First-principles data

a Ge dangling bond (backed by two Si and one Ge) near the interface of SiO2 on relaxed Si0.5Ge0.5(001), 0.5 Å into the Si0.5Ge0.5 from interface 2, total charge 0, reaction: Ge-H + NH3 → Ge-NH2 + H2
functional: r²SCAN
remark: one path at one site in one model; an end point may not be fully relaxed; the path dips below its start; not checked against measurements
E_rel of the initial state (ref. charge-neutral passivated site alone and free NH3): 0.00 eV

a Si dangling bond (backed by two Si and one O) near the interface of HfO2 on Si(001), 0.4 Å into the Si from interface 1, the upper (001) face of Si against HfO2, total charge 0, reaction: Si-H + NH3 → Si-NH2 + H2
functional: HISS
remark: one path at one site in one model; not checked against measurements
E_rel of the initial state (ref. charge-neutral passivated site alone and free NH3): 0.35 eV
transition state (TS) energy with the non-interacting neutral passivated defect and NH3 gas molecule as the reference: 2.00 eV